Simulation summary

r²SCAN+rVV10 predicts that the reaction O-H* + Y(MeCp)3 → O-Y(MeCp)2* + MeCpH (Y(MeCp)3 = tris(methylcyclopentadienyl)yttrium) at a full inhibitor layer of butanethiol (bound by BuSH + OH* → C4H9S* + H2O; 3.3 per nm²), less one molecule per cell, on non-crystalline HfO₂ with 6.7 surface OH groups per square nanometer (1.19 nm² cell) (remark: an unconfirmed saddle; one patch of a glass that a learned potential made) has a reacting H-C distance at the transition state of 1.31 angstrom, a reacting Y-O distance at the transition state of 2.20 angstrom, a reacting O-H distance at the transition state of 1.37 angstrom, a r_TS(Y–C), shortest of 5 reacting contacts of 2.82 angstrom and a largest of 5 reacting Y–C interatomic distances at the saddle point of 3.19 angstrom.